cadmium indium sulfide (CdIn2S4) (space group Fd-3m)
functional: r2SCAN+rVV10, with faces that a learned potential relaxed and DFT didn't
5 nm particle formation energy from slabs optimized with a machine learning potential rather than DFT: -0.695 eV atom⁻¹

Cs3Ga13As10 (space group R-3)
functional: r2SCAN+rVV10, with faces that a learned potential relaxed and DFT didn't
5 nm particle formation energy from slabs optimized with a machine learning potential rather than DFT: -0.307 eV atom⁻¹

YAG (Y3Al5O12) (space group Ia-3d)
functional: r2SCAN, with faces that a learned potential relaxed and DFT didn't
5 nm particle formation energy from slabs optimized with a machine learning potential rather than DFT: -3.401 eV atom⁻¹

Heusler InCu2Tb, face: (1 0 0)
functional: r2SCAN, with faces that a learned potential relaxed and DFT didn't
5 nm particle formation energy from slabs optimized with a machine learning potential rather than DFT: -0.171 eV atom⁻¹

Sn3ZrO8 (space group P21212)
functional: PBEsol, with faces that a learned potential relaxed and DFT didn't
5 nm particle formation energy from slabs optimized with a machine learning potential rather than DFT: -1.977 eV atom⁻¹

Cu3NbO4 (space group I23)
functional: r2SCAN+U, with faces that a learned potential relaxed and DFT didn't
5 nm particle formation energy from slabs optimized with a machine learning potential rather than DFT: -1.477 eV atom⁻¹

Sn4Ir4Ho3Na2Si6 (space group P4/mbm), face: (0 0 1)
functional: PBEsol, with faces that a learned potential relaxed and DFT didn't
5 nm particle formation energy from slabs optimized with a machine learning potential rather than DFT: -0.333 eV atom⁻¹

InLiI3 (space group R-3)
functional: optB88-vdW, with faces that a learned potential relaxed and DFT didn't
5 nm particle formation energy from slabs optimized with a machine learning potential rather than DFT: -0.736 eV atom⁻¹

NdCoSiF (space group P4/nmm), face: (0 0 1)
functional: r2SCAN, with faces that a learned potential relaxed and DFT didn't
5 nm particle formation energy from slabs optimized with a machine learning potential rather than DFT: -1.711 eV atom⁻¹

Ti19Ge4N16 (space group R-3m)
functional: r2SCAN, with faces that a learned potential relaxed and DFT didn't
5 nm particle formation energy from slabs optimized with a machine learning potential rather than DFT: -1.497 eV atom⁻¹

NbSn2O4 (space group P42/m)
functional: r2SCAN, with faces that a learned potential relaxed and DFT didn't
5 nm particle formation energy from slabs optimized with a machine learning potential rather than DFT: -1.871 eV atom⁻¹

Bi25BO40 (space group P23)
functional: r2SCAN, with faces that a learned potential relaxed and DFT didn't
5 nm particle formation energy from slabs optimized with a machine learning potential rather than DFT: -1.215 eV atom⁻¹

Fe8MoLi4 (space group I4/m)
functional: r2SCAN, with faces that a learned potential relaxed and DFT didn't
5 nm particle formation energy from slabs optimized with a machine learning potential rather than DFT: 0.414 eV atom⁻¹

InMo3S3 (space group P63/m)
functional: r2SCAN+rVV10, with faces that a learned potential relaxed and DFT didn't
5 nm particle formation energy from slabs optimized with a machine learning potential rather than DFT: -0.521 eV atom⁻¹

barium nickel niobate (Ba3NiNb2O9) (space group P-3m1)
functional: r2SCAN, with faces that a learned potential relaxed and DFT didn't
5 nm particle formation energy from slabs optimized with a machine learning potential rather than DFT: -2.832 eV atom⁻¹

Al8Re4Dy (space group I4/mmm), face: (0 0 1)
functional: r2SCAN, with faces that a learned potential relaxed and DFT didn't
5 nm particle formation energy from slabs optimized with a machine learning potential rather than DFT: 0.018 eV atom⁻¹

PdCoN (space group P4/mmm), face: (0 0 1)
functional: r2SCAN, with faces that a learned potential relaxed and DFT didn't
5 nm particle formation energy from slabs optimized with a machine learning potential rather than DFT: 0.361 eV atom⁻¹

GaSi2P3 (space group P4/m)
functional: r2SCAN, with faces that a learned potential relaxed and DFT didn't
5 nm particle formation energy from slabs optimized with a machine learning potential rather than DFT: -0.046 eV atom⁻¹

IrLaRb3O6 (space group R-3c)
functional: PBEsol, with faces that a learned potential relaxed and DFT didn't
5 nm particle formation energy from slabs optimized with a machine learning potential rather than DFT: -1.641 eV atom⁻¹

YNdC (space group R-3m)
functional: rev-vdW-DF2, with faces that a learned potential relaxed and DFT didn't
5 nm particle formation energy from slabs optimized with a machine learning potential rather than DFT: -0.054 eV atom⁻¹

stannite Cu2CdSnSe4 (space group I-42m)
functional: r2SCAN+rVV10, with faces that a learned potential relaxed and DFT didn't
5 nm particle formation energy from slabs optimized with a machine learning potential rather than DFT: -0.328 eV atom⁻¹

NaCa3MgRu2Si2 (space group P4/nmm)
functional: r2SCAN+rVV10, with faces that a learned potential relaxed and DFT didn't
5 nm particle formation energy from slabs optimized with a machine learning potential rather than DFT: -0.310 eV atom⁻¹

MgCu2GeSe4 (space group I-4)
functional: r2SCAN+rVV10, with faces that a learned potential relaxed and DFT didn't
5 nm particle formation energy from slabs optimized with a machine learning potential rather than DFT: -0.448 eV atom⁻¹

PtBa2 (space group P-3m1), face: (0 0 1)
functional: r2SCAN, with faces that a learned potential relaxed and DFT didn't
5 nm particle formation energy from slabs optimized with a machine learning potential rather than DFT: -0.560 eV atom⁻¹